O vacancy in the interfacial region of orthorhombic HfO2(100) on amorphous SiO2, 0.3 Å into the orthorhombic HfO2 from interface 2, total charge +1, reaction: H in the O vacancy → the vacancy + H on a nearby anion / HISS (remark: one path at one site in one model; not checked against measurements) / forward reaction barrier 2.44 eV / activation energy for the reverse reaction, Ea,r 1.30 eV / ΔE = E_final − E_initial 1.14 eV